{"compound": "zinc-blende gallium monophosphide", "space_group": "F-43m, cubic", "system": "Si-for-Ga substitution adjacent to a Mg-for-Ga substitution (Si_Ga–Mg_Ga), Cs geometry, charge q = 0", "method": "PBEsol at r2SCAN's lattice", "average distance between the defect Si and its 4 neighbouring P atoms in a supercell of 64 lattice sites sampled at a single k-point [angstrom]": 2.284}